Computed values

a single Ag adatom at a B step (with a triangular microfacet) of Pd(111)
functional: GGA-PBEsol
remark: the program warned about an electronic state
distance to the nearest Pd atom at the step's foot: 2.68 Å
Bader charge at the foot of the step: 0.14 e
unsigned Hirshfeld atomic spin moment at the foot of the step: 0.00 Bohr magnetons